Calculated properties

MACE-MPA-0 (machine-learned potential) predicts that LiInFe4O8 (F-43m) (remark: not the ground state) has a lowest optical phonon at the zone centre (negative if imaginary) of 127.7 cm⁻¹.
DFT (PBE) gives NiCuAl2 (P4/mmm) (under biaxial strain of +3.6% in the (001) plane) a lowest optical phonon at the zone centre (negative if imaginary) of 137.7 cm⁻¹.